## a-HfO<sub>2</sub> with an OH site density of 6.7 sites/nm², reaction Ge2H6 → Ge2H5* + H* (with the H going to the surface's O), lateral cell area: 1.19 nm²
optB88-vdW//r²SCAN+rVV10 results
remark: not checked against measurements; one patch of a glass that a learned potential made; other bonds change too
reaction energy from the separated reactants to the adsorbed products, with the surface annealed: -0.22 eV